Compound	Space group	Case	Theory	Remark	Result
Ge₃SeSn₂Te₄	I4mm	-	DFT (PBEsol)	-	volume 27.4 Å³ per atom
CdHgZn6Se8	P3m1	-	DD-r2SCANH	-	calculated E_g (direct) 1.526 eV
CoH₆La	R3̄m	-1% biaxial strain in the (0001) plane	DFT (PBEsol)	-	lowest zone-center optical phonon frequency (negative if imaginary) 108.8 1/cm; orientationally averaged electronic relative permittivity ε_r,∞ 8.547; long-wavelength refractive index n_∞ averaged over polarisation directions 2.924; birefringence (n_e − n_o) 0.049
Rh2NiInB	P4/mmm	-	MACE-MPA-0 (machine-learned potential)	-	ΔE_f -0.37 eV atom⁻¹
Mo2CuC	P63/mmc	-	SevenNet-l3i5 (machine-learned potential)	without LO-TO splitting	highest Γ-point phonon frequency 635 1/cm
NbOBr2I	C2/m	-	r2SCAN+D3(BJ)	-	average bond length from Nb to its 2 closest atoms 1.923 Å
BHfSTi	P6₃mc	-	DFT (PBEsol)	-	calculated band-gap energy 0.00 eV
BiBr₅ClLi₂Rb	P1	-	r2SCAN meta-GGA	-	static dielectric constant 9.5
Hg₂STe	I4̄2d	on the lattice of Cd2STe	r2SCAN meta-GGA	without LO-TO splitting	highest Γ-point phonon frequency 255 1/cm
TiPtAl	P63/mmc	-	PET-OMat-S (machine-learned potential)	-	ΔE_f -0.92 eV atom⁻¹
BiAsSe3	R3m	at 1 GPa	BLYP+D3(BJ)	-	lowest zone-center optical phonon frequency (negative if imaginary) 55.95 1/cm
Ba₄Zn	I4/m	-	HSE06 hybrid DFT	-	D(E) averaged from about 0.2 eV below to about 0.2 eV above E_F 1.015 states/eV per atom
RuW₃	Pm3̄n	-	MACE-MPA-0 (machine-learned potential)	-	volume 15.1 Å³ per atom
L12 Ir₃Ta	-	at 2 GPa	DFT-LDA	without LO-TO splitting	highest Γ-point phonon frequency 183 1/cm
GaY₅	P4/mmm	-	r2SCAN meta-GGA	-	calculated density 4.745 g/cm3; average nearest-neighbor distance 3.325 Å; cell length a 3.559 Å; cell length c 14.21 Å; avg. NN distance at the Ga site (8 neighbors) 3.092 Å
Ag₂F₆Pd	P3̄1m	-	DFT (PBEsol)	-	volume 14.0 Å³ per atom